Ca$_{2}$Pd$_{6}$B [Fm$\bar{3}$m], (111) surface
functional: DFT (r2SCAN)
surface energy: 1.32 J/m2

YVRu$_{2}$ [Fm$\bar{3}$m], (310) surface
functional: DFT (r2SCAN)
surface energy: 1.73 J/m2

Cs$_{2}$BaSiO$_{4}$ [C2/m], (11$\bar{1}$) surface
functional: DFT (LDA)
surface energy: 0.42 J/m2

WRePt2 [Pmm2], (001) surface
functional: DFT (r2SCAN)
surface energy: 2.46 J/m2

Rb$_{2}$Na [P6$_{3}$/mmc], (11$\bar{2}$3) surface
functional: r2SCAN+rVV10
surface energy: 0.10 J/m2

Cs$_{2}$PdTl$_{2}$ [I4/mmm], (110) surface
functional: r2SCAN+rVV10
remark: perhaps lowered by a distortion
surface energy: 0.29 J/m2

Al$_{3}$TaW$_{3}$N$_{8}$ [P6$_{3}$/mmc], (10$\bar{1}$3) surface
functional: DFT (r2SCAN)
remark: may be polar
surface energy: 2.65 J/m2

Zr$_{5}$Pt$_{2}$In$_{4}$ [Pnnm], (110) surface
functional: DFT (r2SCAN)
surface energy: 1.64 J/m2

Rb2PdH4 [P42/mnm], (201) surface
functional: DFT (r2SCAN)
surface energy: 0.18 J/m2

Rb$_{3}$GdSc$_{2}$O$_{6}$ [I$\bar{4}$2d], (101) surface
functional: DFT (r2SCAN)
remark: perhaps lowered by a distortion
surface energy: 0.90 J/m2

Ba$_{3}$O$_{2}$(O$_{2}$) [I4/mmm], (118) surface
functional: DFT (r2SCAN)
surface energy: 0.56 J/m2

LaSc3O5 [Cmcm], (130) surface
functional: DFT (r2SCAN)
surface energy: 0.99 J/m2